DFT results

Task: estimate the HSE result for the complex formed by a substitutional gold atom and a vanadium interstitial defect in Si-I (charge +1, spin 1/2, about C2v symmetry, nucleus: Si with 4 Si at 2.33 to 2.42 Å and 1 V at 2.47 Å, 2.47 Å from the atom with the most spin, mean of 2 alike) (remark: the ground state is unsure; may be spin-contaminated; rough, as it's sensitive to the k-mesh; the isotropic part lacks core polarization).
Answer: principal ²⁹Si hyperfine value (smallest in size) 45.9 MHz, principal ²⁹Si hyperfine value (middle in size) 47.4 MHz and principal ²⁹Si hyperfine value (largest in size) 51.4 MHz

Task: estimate the HSE result for Si on C's site next to Ti on Si's site in 4H-SiC (P63mc) (4H polytype, charge +1, spin 1/2, on the quasi-cubic site of C and the quasi-cubic site of Si, about C3v symmetry, nucleus: Si with 3 Si at 2.19 to 2.20 Å and 1 Ti at 2.49 Å, part of the defect and with the most spin) (remark: the isotropic part lacks core polarization).
Answer: principal ²⁹Si hyperfine value (smallest in size) -72.3 MHz, principal ²⁹Si hyperfine value (middle in size) -72.3 MHz and principal ²⁹Si hyperfine value (largest in size) -229 MHz